Simulation summary

According to r2SCAN+rVV10, TiAl(101)/Al-terminated AlB₂(0001) (aluminium diboride type) (remark: this method failed its lab check) has a work of separation (WoS) of 3.01 J m-2, a work of adhesion (capped at twice the metal surface energy) of 3.01 J m-2 and a Young contact angle θY of 62 deg.
At the r2SCAN+rVV10 level, a cubic TiC(100)/cubic SnF₃(100) stack (remark: this method failed a lab check: work of separation) shows a work of interfacial separation of 1.17 J m-2.
According to r2SCAN+rVV10, P63/mmc Sr(0001) on Pnma GeSe(001) (remark: this method failed a lab check: work of separation) has a work of interfacial separation of 3.43 J m-2.
At the r2SCAN+rVV10 level, Na(110)/HfSi₂(101) (C49 type) (remark: this method failed its lab check) shows a work of separation (WoS) of 1.16 J m-2, a work of adhesion (capped at twice the metal surface energy) of 0.53 J m-2 and a Young contact angle θY of 0 deg.
At the r2SCAN+rVV10 level, F-43m CdS(100) on P4/nmm SnO(001) shows a work of interfacial separation of 0.27 J m-2, a shortest interfacial contact distance of 3.19 angstrom and an interface dipole potential of 0.76 eV.
According to r2SCAN+rVV10, P63/mmc Ti(0001) on R-3c LaCuO3(11-20) has a work of interfacial separation of 7.58 J m-2, a shortest interfacial contact distance of 1.92 angstrom and a contact potential of -1.37 eV.
At the r2SCAN+rVV10 level, a tetragonal MnAl(001)/cubic Rh₂P(100) stack shows a work of interfacial separation of 6.19 J m-2, a shortest interfacial contact distance of 2.50 angstrom and a contact potential of -0.17 eV.
According to r2SCAN+rVV10, a cubic TiNiSn(110)/cubic Li₂Te(111) stack has a work of interfacial separation of 0.80 J m-2, a shortest interfacial contact distance of 2.42 angstrom and an interface dipole potential of 1.82 eV.
At the r2SCAN+rVV10 level, a cubic Fe(100)/tetragonal PrOI(001) stack (remark: this method failed a lab check: work of separation) shows a work of interfacial separation of 0.34 J m-2.
At the r2SCAN+rVV10 level, a cubic TiW(110) [bcc (110)]/orthorhombic Rb₂S₅(001) stack (remark: this method failed a lab check: work of separation) shows a work of interfacial separation of 3.95 J m-2.
According to r2SCAN+rVV10, Pm-3m TaIr3(100) on I41/amd TiO2(112) (remark: this method failed a lab check: work of separation) has a work of interfacial separation of 2.73 J m-2.
According to r2SCAN+rVV10, a cubic LaPd₃(100)/tetragonal TiAl₃(001) stack has a work of interfacial separation of 4.44 J m-2, a shortest interfacial contact distance of 2.46 angstrom and a contact potential of 0.56 eV.